## 2H-MoS2 (P63/mmc), interstitial Ni
DD-RSH-CAM results
remark: a lower state may be missing; a charge may not be stable; this method missed its lab check on levels
ZPL for capture of a valence-band hole (initial charge state +1): 0.98 eV
relaxation energy E_rel (hole capture, initial charge +1): 0.88 eV

## monoclinic ZrO2 (P21/c), interstitial Na
HSE06 results
remark: a lower state may be missing; this method missed its lab check on levels
ZPL for capture of a valence-band hole (initial charge state 0): 5.02 eV
relaxation energy E_rel (hole capture, initial charge 0): 0.86 eV
average vibrational quantum for hole capture by a center of charge 0: 67 meV
S (Huang–Rhys, lower bound) for h⁺ capture at q = 0: 12.7
crossing-point barrier for nonradiative multiphonon hole capture by the center in charge state 0: 5.04 eV
emission maximum assuming radiative hole capture by a center of charge 0: 4.16 eV

## 3C-SiC (F-43m), Co incorporated on the Si sublattice (Co_Si)
HSE06 results
remark: this method missed its lab check on levels
zero-phonon transition energy for electron capture by the q = +1 defect: 1.23 eV
lattice reorganization energy λ (e⁻ capture, initial q = +1): 0.41 eV
mean phonon energy Eph for capture of an electron by the +1 charge state: 85 meV
lower bound on the Huang–Rhys factor S for electron capture in charge state +1: 4.8
configuration-coordinate crossing-point barrier for electron capture by the +1 charge state: 0.41 eV
free-to-bound emission peak (radiative electron capture, initial q = +1): 0.82 eV